Simulation summary

Compound & Method & Elastic stiffness c33 [GPa] & Elastic stiffness c44 [GPa] & ν_VRH & Longitudinal acoustic velocity (polycrystalline average) [km/s] & v_t (polycrystal) [km/s] & Elastic Debye temperature θ_D [K] & experiment \\
\hline
2H-silver & PBEsol & 195.4 & 31.02 & 0.362 & 3.924 & 1.823 & 239.1 & Ag (Fm-3m): longitudinal speed of sound = 3.6 km/s (isotropic), transverse speed of sound = 1.6 km/s (0.99 fine); Ag (fcc, Fm-3m): Poisson's ratio = 0.37 (298 K), Debye temperature = 225 K \\